Computed values

the gas-phase dissociative electron attachment e⁻ + Hf(OMe)4(PH3) → Hf(OMe)3(PH3) + OCH3⁻ was studied in B2GP-PLYP-D3(BJ)//ωB97X-D3(BJ) (remark: not checked against measurements), where its thermochemical threshold at 0 K equals 3.60 eV.
Within PBE0-D3(BJ)//ωB97X-D3(BJ), e + WBr → W+ + Br- + e (ion-pair production, gas phase) (remark: not checked against measurements; includes a large, rough spin-orbit shift) is found to have a thermochemical threshold at 0 K of 8.13 eV.
Within r²SCAN-D4//ωB97X-D3(BJ), the gas-phase ion-pair formation e⁻ + NMe2 → NMe⁺ (rearranged) + CH3⁻ + e⁻ (parent molecule: dimethylaminyl radical) (remark: not checked against measurements) is found to have a thermochemical threshold at 0 K of 10.64 eV.
the gas-phase dissociative electron attachment e⁻ + GaH2(OMe) → GaH2 + OCH3⁻ was studied in PBE0-D3(BJ)//ωB97X-D3(BJ) (remark: not checked against measurements), where its thermochemical threshold at 0 K equals 2.42 eV.